Simulation summary

* Cs2K3AgAs2 in C222_1: DD-RSH-CAM with spin-orbit coupling theoretical DD-RSH-CAM minimum direct gap minus fundamental gap 0.11 eV
* K2V2O5 in Fdd2: DFT-r2SCAN magnetic moment per atom 0.22 Bohr magnetons per atom
* ScMoF6 in P4/mbm: DFT-PBE largest site-resolved magnetic moment 1.62 μB, volume magnetization μ0M 0.00 T, E(lowest non-FM order) − E(FM) -94 meV per magnetic atom
* Co3IrBe4 in Cmmm: DFT-PBE ΔHf -0.36 eV atom⁻¹
* Mn4AsCl5 in P2/m: r2SCAN+U+rVV10 atomic volume 23.7 Å^3/atom
* RaBaFeTeO6 in I-4m2: r2SCAN+U largest site-resolved magnetic moment 3.41 μB, volume magnetization μ0M 0.00 T, E(lowest non-FM order) − E(FM) -23 meV per magnetic atom
* ScNi4Be in P6/mmm: DFT-r2SCAN atomic volume 11.9 Å^3/atom
* AuSiAsTe in I2_12_12_1: r2SCAN+rVV10 D_calc 7.01 g/cm3, crystal binding energy relative to isolated atoms 3.51 eV atom⁻¹, density of states at the Fermi level 0.001 per eV per atom
* Li3MnF5 in Cc: DFT-PBE atomic volume 11.6 Å^3/atom
* Pb2MnNbO6 in P2_1/c: r2SCAN+rVV10 largest site-resolved magnetic moment 3.21 μB, volume magnetization μ0M 0.00 T, E(lowest non-FM order) − E(FM) -12 meV per magnetic atom
* LaAcNiO4 in I4mm: DFT-r2SCAN atomic volume 14.0 Å^3/atom
* Ni5Pt2O10 in C2/m: r2SCAN+U atomic volume 10.9 Å^3/atom
* NaClF2 in R-3m: DFT-r2SCAN magnetic moment per atom 0.00 Bohr magnetons per atom
* NiAsS in Pca21: DFT-PBE magnetic moment per atom 0.00 Bohr magnetons per atom
* ZrAl3-type Pd3Tl: DFT-r2SCAN atomic volume 16.5 Å^3/atom
* BaAu4Ga4 in P4/nbm: DFT-r2SCAN magnetic moment per atom 0.00 Bohr magnetons per atom
* LiB4CN3 in Cmcm: DFT-r2SCAN atomic volume 9.5 Å^3/atom
* Li2VO2 in P-3m1: r2SCAN+rVV10 atomic volume 8.6 Å^3/atom
* K2PdAs2 in Cmcm: DFT-r2SCAN atomic volume 26.8 Å^3/atom
* Y2ThO4F2 in P-3m1: DFT-r2SCAN D_calc 6.89 g/cm3, decomposition energy (negative if stable) 16 meV/atom, crystal binding energy relative to isolated atoms 7.22 eV atom⁻¹
* Mo9H in I-4m2: DFT-r2SCAN D_calc 9.99 g/cm3, decomposition energy (negative if stable) 57 meV/atom, crystal binding energy relative to isolated atoms 5.24 eV atom⁻¹, density of states at the Fermi level 0.65 per eV per atom
* PbB2O3F2 in P3: r2SCAN+rVV10 atomic volume 9.9 Å^3/atom
* PtBe4Al in F-43m: DFT-r2SCAN D_calc 7.24 g/cm3, decomposition energy (negative if stable) 14 meV/atom, crystal binding energy relative to isolated atoms 4.55 eV atom⁻¹, density of states at the Fermi level 0.17 per eV per atom
* ZnAl2SnN4 in I-42m: DFT-r2SCAN D_calc 5.16 g/cm3, crystal binding energy relative to isolated atoms 4.71 eV atom⁻¹